r²SCAN+D3(BJ) predicts that trigonal ZrHf2Se4Te2 in P-3m1 (under biaxial strain of +1.5% in the (0001) plane) has a V/N of 27.7 Å³ per atom.